Calculated properties

Crystal & Symmetry & Theory & Result \\
\hline
CaLu$_{2}$O$_{4}$ & Cmcm, no. 63 & DFT-r2SCAN & rms displacement at 298 K (O, a) 0.075 Å; rms displacement at 298 K (O, b) 0.075 Å; rms displacement at 298 K (O, c) 0.082 Å \\
Lu6IrO12 & R-3 & DFT-r2SCAN & rms displacement at 298 K (Lu, c) 0.063 Å; rms displacement at 298 K (Lu, perpendicular to c) 0.067 Å; rms displacement at 298 K (Ir, c) 0.052 Å; rms displacement at 298 K (Ir, perpendicular to c) 0.052 Å; rms displacement at 298 K (O, c) 0.075 Å; rms displacement at 298 K (O, perpendicular to c) 0.079 Å \\